First-principles data

[LAK on r2SCAN geometries] amorphous InGaZnO4 of low density (5.53 g/cm³), O atom (bonded to 2 In and 1 Zn; 3.61 Å from the defect) at an O vacancy (charge +2; the missing O was bonded to 1 In, 2 Ga and 1 Zn; nearest metals Ga at 2.1 Å, Ga at 2.2 Å, In at 2.5 Å, Zn at 2.8 Å and Ga at 3.7 Å) (remark: such values missed their lab check; a learned potential made the glass): nuclear quadrupole coupling constant C_Q of ¹⁷O = 4.25 MHz
[RPA@PBEsol//r2SCAN+rVV10] BCl3 on hydroxylated α-quartz SiO2(0001) with 9.7 geminal (Q2) silanols per nm², coverage 0.70 per nm², intact (remark: not checked against measurements): energy of adsorption, negative when adsorption is favorable = -0.51 eV